With RPBE, we obtain for Si diffusion along the Σ11 (113)[1-10] symmetric tilt grain boundary in bcc Mo (remark: the same calculation in r2SCAN missed its lab check) an energy of substitutional Si above the most favourable Si configuration there of 0.00 eV, a relative energy of the substitutional Si–vacancy pair on Mo sites, referenced to the most stable Si state there of 1.18 eV and a relative stability of the Si interstitial/interstitialcy (energy above the lowest-energy Si state there) of 0.75 eV.

With DFT-PBEsol, we obtain for silicon diffusing through bulk ruthenium (remark: the same calculation in r2SCAN missed its lab check) an energy of substitutional Si above the most favourable Si configuration there of 0.00 eV and a relative energy of the substitutional Si–vacancy pair on Ru sites, referenced to the most stable Si state there of 2.74 eV.

Calculations on Si diffusion along the Al(111)/Ti-terminated TiN(111) coincidence interface (13:12 heterointerface supercell, azimuthal angle 16.1°, misfit strain of -1.7% and -1.7% accommodated in TiN) with DFT-PBEsol (remark: the same calculation in r2SCAN missed its lab check; an idealized interface) yield an energy of substitutional Si above the most favourable Si configuration there of 0.00 eV, a relative energy of the substitutional Si–vacancy pair on Al sites, referenced to the most stable Si state there of 0.63 eV and a relative stability of the Si interstitial/interstitialcy (energy above the lowest-energy Si state there) of 1.23 eV.